First-principles data

CoNiSe2 (#164), -1% biaxial strain parallel to (0001); DFT (PBEsol); volume: 14.2 Å³ per atom